Calculated properties

non-crystalline HfO2 with 6.7 surface OH groups per square nanometer, reaction C6H6N* + H2O → aniline + OH* at a full inhibitor layer of aniline (bound by aniline + OH* → C6H6N* + H2O; 4.2 per nm²), A = 1.19 nm² per cell by r2SCAN+rVV10 (remark: this method missed its lab check on layers' densities and losses; a higher saddle may lie on the way; one patch of a glass that a learned potential made) => activation barrier relative to the adsorbed state 0.67 eV, TS energy relative to separated reactants -0.38 eV
1 ML H(fcc)/Ru(0001), reaction Hf(MeCp)2Me(OMe) → Hf(MeCp)2(OMe)* + Me* (Hf(MeCp)2Me(OMe) = methoxo(methyl)bis(methylcyclopentadienyl)hafnium), A = 1.01 nm² per cell by r2SCAN+rVV10 (remark: this method missed its lab check on barriers; crowded by its periodic images; from a constrained structure, not a true saddle) => activation barrier relative to the adsorbed state 0.88 eV
pristine TiN(100), reaction CoCp2 → C10H9Co* + H* (by C-H scission, with the H going to the surface's N; CoCp2 = bis(cyclopentadienyl)cobalt), A = 1.16 nm² per cell by rev-vdW-DF2//r2SCAN+rVV10 (remark: r2SCAN+rVV10 missed its lab check on barriers) => activation barrier relative to the adsorbed state 1.15 eV, TS energy relative to separated reactants 0.36 eV
amorphous MoO3 with 4.1 OH per nm² (a model of molybdenum's native oxide), carrying the product of O-H* + MoO2(acac)2 → O-MoO2(acac)* + Hacac, reaction MoO2(acac)* + H2 → MoHO2* + Hacac, A = 1.46 nm² per cell by optB88-vdW//r2SCAN+rVV10 (remark: not checked against measurements; from a constrained structure, not a true saddle; one patch of a glass that a learned potential made; the precursor's own reaction is doubtful) => activation barrier relative to the adsorbed state 1.52 eV, TS energy relative to separated reactants 1.39 eV
(0001) surface of wurtzite CoO bearing 5.7 bridging OH groups per square nanometre, representing cobalt native oxide, reaction O-H* + Ru(cymene)(chd) → O-Ru(cymene)(chd·H)* (Ru(cymene)(chd) = (1,3-cyclohexadiene)(p-cymene)ruthenium), A = 1.40 nm² per cell by optB88-vdW//r2SCAN+rVV10 (remark: r2SCAN+rVV10 missed its lab check on barriers; a lower path may exist; this method nearly closes the oxide's gap) => activation barrier relative to the adsorbed state 0.95 eV, TS energy relative to separated reactants -0.36 eV
Cl-terminated α-cristobalite SiO2(101) (4.9 Cl/nm²), reaction Cl* + Hf(NEtMe)4 → NEtMe* + HfCl(NEtMe)3 (Hf(NEtMe)4 = tetrakis(ethylmethylamido)hafnium), A = 1.63 nm² per cell by r2SCAN+rVV10 (remark: this method missed its lab check on barriers; a lower path may exist) => activation barrier relative to the adsorbed state 0.89 eV, TS energy relative to separated reactants 0.19 eV
clean Cu(100), reaction RuO4 → RuO3* + O*, A = 1.01 nm² per cell by r2SCAN+rVV10 (remark: this method missed its lab check on barriers; a higher saddle may lie on the way; the path was followed in a higher electronic state) => activation barrier relative to the adsorbed state 0.22 eV, TS energy relative to separated reactants -3.45 eV
Si0.5Ge0.5(100) whose mixed Si-Ge dimers bear OH on Si and H on Ge, on alternating sides of the row, reaction Ru(tmm)(CO)3 → Ru(tmm)(CO)2* + CO (Ru(tmm)(CO)3 = tricarbonyl(trimethylenemethane)ruthenium), A = 1.22 nm² per cell by ωB97M-V//r2SCAN+rVV10 (remark: r2SCAN+rVV10 missed its lab check on barriers; one random arrangement of the alloy) => activation barrier relative to the adsorbed state 1.58 eV, TS energy relative to separated reactants 0.97 eV
Si(100)-(2×1), with one Cl on each dimer atom, reaction Cl* + Hf(NEtMe)4 → NEtMe* + HfCl(NEtMe)3 (Hf(NEtMe)4 = tetrakis(ethylmethylamido)hafnium), 1.18 nm² cell by r2SCAN+rVV10 (remark: this method missed its lab check on barriers; a lower path may exist; an electron probably moves on adsorption; crowded by its periodic images) => activation barrier relative to the adsorbed state 1.35 eV
amorphous WO3 with 4.1 OH per nm² (a model of tungsten's native oxide), reaction Mo(MeCp)(CO)2(NO) → Mo(CO)2(NO)* + MeCp* (Mo(MeCp)(CO)2(NO) = dicarbonyl(methylcyclopentadienyl)(nitrosyl)molybdenum), 1.46 nm² cell by optB88-vdW//r2SCAN+rVV10 (remark: r2SCAN+rVV10 missed its lab check on barriers; from a constrained structure, not a true saddle; one patch of a glass that a learned potential made) => activation barrier relative to the adsorbed state 1.37 eV, TS energy relative to separated reactants 0.38 eV
clean W(110), reaction C4H4N* + H2O → pyrrole + OH* at a full inhibitor layer of pyrrole (bound by pyrrole → C4H4N* + ½ H2; 4.7 per nm²), A = 1.48 nm² per cell by RPBE//r2SCAN+rVV10 (remark: r2SCAN+rVV10 missed its lab check on layers' densities and losses) => activation barrier relative to the adsorbed state 1.44 eV, TS energy relative to separated reactants 1.39 eV, reaction energy from the separated reactants to the adsorbed products -0.05 eV, ΔE_r for non-interacting reactants going to non-interacting products -1.10 eV, ΔE_des (gaseous product) -1.05 eV
amorphous Si3N4 surface with 4.3 NH2 nm⁻² and 4.3 NH nm⁻², reaction N-H* + Ru(EtCp)2 → N-Ru(EtCp)* + EtCpH (Ru(EtCp)2 = bis(ethylcyclopentadienyl)ruthenium) at a full inhibitor layer of 1,2-ethanedithiol (bound by ethanedithiol + NH2* → C2H5S2* + NH3; 3.4 per nm²), A = 1.16 nm² per cell by HSE06-D3(BJ)//r2SCAN+rVV10 (remark: not checked against measurements; an unconfirmed saddle; crowded by its periodic images; its edge-sharing tetrahedra may be unusually reactive; one patch of a glass that a learned potential made; the reference layer relaxed to a lower form; the slab has a lower form) => activation barrier relative to the adsorbed state 3.73 eV